{"compound": "Br6Hg2NaRb", "space_group": "R-3", "system": "Ag atom occupying a Hg lattice site (AgHg), on 1 of 8 sublattice sites", "method": "DFT-PBEsol", "total magnetic moment per cell [Bohr magnetons]": 1, "maximum spin magnetic moment on a single atom [Bohr magnetons]": 0.279}
{"compound": "MgHfO3", "space_group": "R-3", "method": "G0W0+BSE", "lowest direct exciton binding energy [eV]": 1.009, "energy of the lowest optically active exciton [eV]": 6.488, "index of refraction at 589 nm (excitons included)": 1.979}
{"compound": "Bi2Ni3Te2", "system": "slab cut parallel to the (001) plane, thickness ≈ 12 Å, indices referred to the ordered cell", "method": "v2-sregTM", "electron work function [eV]": 4.31}
{"compound": "Au2BaCdMg", "space_group": "C2", "method": "SG4", "remark": "doubtful: it includes the strain energy of another functional's geometry", "enthalpy of formation [eV/atom]": -0.49}
{"compound": "Cu2Ge2U", "space_group": "I4/mmm", "system": "Zn atom occupying a Ge lattice site (ZnGe), on 1 of 10 sublattice sites", "method": "MACE-MPA-0 (machine-learned potential)", "substitutional energy [eV]": 0.62}
{"compound": "La2O9SiTi2", "space_group": "C2/m", "system": "vanadium atom occupying a Ti lattice site (site 1 of 2), on 1 of 4 sublattice sites", "method": "DFT-HSE06", "theoretical gap between the highest occupied and lowest unoccupied levels [eV]": 2.782, "maximum spin magnetic moment on a single atom [Bohr magnetons]": 0.941}
{"compound": "NbNi", "space_group": "P4/mmm", "system": "(110) surface, 13.4 Å film", "method": "DFT (LDA)", "remark": "doubtful: it includes the strain energy of another functional's geometry", "specific surface energy [J m⁻²]": 2.66}
{"compound": "(11-20) CuF6Ni surface", "space_group": "R-3", "system": "film 12.2 angstroms in thickness", "method": "DFT-HSE06", "remark": "doubtful", "maximum spin magnetic moment on a single atom [Bohr magnetons]": 2.180}
{"compound": "Cu2MgSe4Si", "space_group": "Pmn21", "system": "Sb atom occupying a Se lattice site (SbSe) (site 1 of 3), on 1 of 16 sublattice sites", "method": "DFT-PBEsol", "substitutional energy [eV]": 1.93}
{"compound": "BCo2Fe", "system": "slab cut parallel to the (010) plane, thickness ≈ 10 Å", "method": "DFT (LDA)", "density of states N(E) averaged over approximately EF ± 0.2 eV [states/eV per atom]": 1.117, "spin polarisation in the vicinity of the Fermi level [%]": -54.23, "maximum spin magnetic moment on a single atom [Bohr magnetons]": 2.165}
{"compound": "(100) Bi2CuO4 surface", "space_group": "I4/mmm", "system": "film 3.9 angstroms in thickness", "method": "DFT-r2SCAN", "nearest-neighbor distance averaged over all atoms [Å]": 2.020, "slab thickness between the outermost nuclei [Å]": 2.053, "minimum nearest-neighbour distance [Å]": 1.838}
{"compound": "La3ScSe8Y3", "space_group": "R-3m", "system": "neutral Y vacancy defect (VY), supercell of 30 atoms", "method": "HSEsol", "density of states N(E) averaged over approximately EF ± 0.4 eV [states/eV per atom]": 0.321}